First-principles data

We ran DFT (r2SCAN) on La₂Pd₃Zn₄Al (space group P4̄m2) and found that its mean atoms-in-molecules (AIM) charge on La is 1.56 e, its mean atoms-in-molecules (AIM) charge on Pd is -1.05 e, its mean atoms-in-molecules (AIM) charge on Zn is -0.20 e and its mean atoms-in-molecules (AIM) charge on Al is 0.84 e.
We ran r2SCAN+rVV10 on (NH₄)₂C₆O₈N₆ (space group C2/m) and found that its mean atoms-in-molecules (AIM) charge on C is 0.64 e, its mean atoms-in-molecules (AIM) charge on H is 0.51 e, its mean atoms-in-molecules (AIM) charge on O is -0.52 e and its mean atoms-in-molecules (AIM) charge on N is -0.46 e.
When HgGa₂Po₄ (space group I4̄) is calculated with r2SCAN+rVV10, the mean atoms-in-molecules (AIM) charge on Hg is 0.01 e, the mean atoms-in-molecules (AIM) charge on Ga is 0.48 e and the mean atoms-in-molecules (AIM) charge on Po is -0.24 e.
We ran r2SCAN+rVV10 on Sr₂ScO₃Br (space group P4/nmm) and found that its mean atoms-in-molecules (AIM) charge on Sr is 1.58 e, its mean atoms-in-molecules (AIM) charge on Sc is 2.00 e, its mean atoms-in-molecules (AIM) charge on O is -1.45 e and its mean atoms-in-molecules (AIM) charge on Br is -0.80 e.